Calculated properties

formula  system  method  remark  result
In-substituted wurtzite Al₀.₈₃Sc₀.₁₇N (8.33% cation-site substitution)  zero external stress, random alloy modelled by one Al₃₆Sc₈In₄N₄₈ SQS  r2SCAN meta-GGA  -  longitudinal sound speed along c at open circuit 9.19 km/s
diamond cubic Si  Y interstitial, charge +2, spin 1/2, about C3v symmetry, nucleus: Si with 4 Si at 2.31 to 2.54 Å and 1 Y at 2.55 Å, 2.55 Å from the atom with the most spin  PBEsol on HSE06 geometries  the isotropic part lacks core polarization  isotropic ²⁹Si hyperfine coupling a -97.7 MHz; axial ²⁹Si hyperfine coupling b (A∥ = a + 2b) -1.87 MHz
beta-Si₃N₄  Ti at the Si position, charge -1, spin 1/2, about Cs symmetry, nucleus: Si with 4 N at 1.67 to 1.74 Å, 2.99 Å from the atom with the most spin, mean of 2 alike  PBEsol on HSE06 geometries  -  net spin on the atom (in its Voronoi cell) 0.011 electrons
4H-SiC  Mo at the Si position, 4H polytype, quasi-cubic Si site, charge q = 0, spin moment 2 μ_B  r²SCAN + T-matrix  not checked against measurements; leaves out scattering by the defect's spin or reorientation  resonant phonon-scattering frequency 3.7 THz